Computed values

Task: estimate the PBEsol result for SnGe2SiS8 in P-4.
Answer: VRH shear modulus G 13.23 GPa, modulus of elasticity (Hill average) 32.58 GPa, elastic stiffness constant C11 38.09 GPa, elastic stiffness constant C12 -0.73 GPa and elastic stiffness constant C13 21.58 GPa